PdCoTiZr, slab cut parallel to the (110) plane, about 8 Å thick (on the ordered crystal's own axes) / HSE06 / work function 3.84 eV
Pd6Sc3InLuY [Imm2, #44] / r2SCAN / formation energy -0.88 eV/atom